Calculated properties

Formula & Space group & Case & Theory & Tensile surface stress τ averaged over in-plane directions [N/m] \\
\hline
ThCo & Cmcm & (001) surface, ending in ThCo over ThCo & r2SCAN & 1.6 \\
Ca3Cu2Zn2P4 & P-3m1 & (10-11) surface, ending in Ca (out of CaP) over Cu, P (out of CaP) and P & r2SCAN & -0.4 \\
Y4As2TeSe & P2/m & (001) surface, ending in half a plane of TeSe over 2 Y & r2SCAN+rVV10 & 0.7 \\
ScBiO$_{3}$ (100) surface & C2/m & top layer O, then Bi & r2SCAN & 0.0 \\
AlZn$_{2}$Rh$_{4}$Ti (101) surface & P4/mmm & top layer a half layer of Zn, then 2 Rh & r2SCAN & 2.0 \\
Al$_{8}$Fe$_{4}$Y (110) surface & I4/mmm & top layer a half layer of Fe, then 2 Al & r2SCAN & 0.7 \\
Sn$_{2}$NiCa (001) surface & Cmcm & top layer Sn, then CaNi & r2SCAN & 1.8 \\
HfMgN$_{2}$ (10$\bar{1}$4) surface & R$\bar{3}$m & top layer HfMgN2, then HfMgN2 & r2SCAN & 3.3 \\
ScMnAsO & P4/nmm & (100) surface, ending in ScMnAsO over ScMnAsO & r2SCAN & -0.3 \\
VTiMnSe$_{2}$S$_{2}$ (010) surface & Cm & top layer VTiMnSe2S2, then VTiMnSe2S2 & r2SCAN & 0.3 \\
SnTi$_{2}$ (10$\bar{1}$0) surface & P6$_{3}$/mmc & top layer TiSn, then 2 Ti & r2SCAN & 2.7 \\
GaCu$_{2}$Sr (0001) surface & R$\bar{3}$m & top layer a half layer of Sr, then Cu & r2SCAN & 0.2 \\
PtY$_{6}$Se$_{5}$ (131) surface & C2/m & top layer PtY6Se5, then PtY6Se5 & r2SCAN & 1.6 \\
Y4GeS3 & I4/mmm & (100) surface, ending in Y4GeS3 over Y4GeS3 & r2SCAN & 1.4 \\
SnAg$_{3}$ (111) surface & Fm$\bar{3}$m & top layer a half layer of Ag, then Ag and Sn & r2SCAN & 0.3 \\
ordered Bi$_{2}$Te$_{2.5}$Se$_{0.5}$ (001) surface & C2/m & top layer a half layer of Te, then Te and Bi & r2SCAN+rVV10 & 0.1 \\